DFT results

[transition-state theory on r²SCAN+rVV10] O-terminated TiN(111) with 1 ML O on the sites of the next N layer and H on 1/3 of the O atoms, reaction O-H* + MoO2Br2 → O-MoO2Br* + HBr, 0.93 nm² supercell, gas pressure 10 Pa (remark: this method missed its lab check on sticking probabilities; the path was followed in a higher electronic state): log10 of the reaction probability per surface collision at 250 °C = -2.6
[transition-state theory on optB88-vdW//r²SCAN+rVV10] bare Mo(110), reaction HexSH → C6H13S* + H* (by S-H scission; HexSH = hexanethiol), 1.12 nm² cell, gas at 10 Pa (remark: r2SCAN+rVV10 missed its lab check on sticking probabilities; an upper limit; no saddle was found): log10 of the reaction probability per surface collision at 250 °C = 0.0
[transition-state theory on optB88-vdW//r²SCAN+rVV10] bare W(110), reaction Hf(NO3)4 → HfN4O12* (with its ring open) at a full inhibitor layer of acetylacetone (enol) (bound by Hacac → C5H7O2* + ½ H2; 2.7 per nm²), less one molecule per cell,, 1.48 nm² cell, gas at 10 Pa (remark: not checked against measurements; an upper limit; with estimated vibrations): log10 of the reaction probability per surface collision at 250 °C = 0.0